Computed values

Zn2Ge3P4 (I41/amd) by r2SCAN -> calculated band gap 0.00 eV